At the PBEsol on HSE06 geometries level, a complex of S at the C position and a native C interstitial (S(C)–Cᵢ) in 4H-SiC (4H polytype, charge +1, spin 1/2, on the hexagonal site of C, about C1 symmetry, nucleus: C with 1 C at 1.42 Å and 3 Si at 1.81 to 1.87 Å, 1.42 Å from the atom with the most spin) shows an A_iso(¹³C) of -5.24 MHz, an axial component b of the carbon-13 hyperfine tensor (A∥ = a + 2b) of 8.34 MHz and a Voronoi spin population of the atom of 0.091 electrons.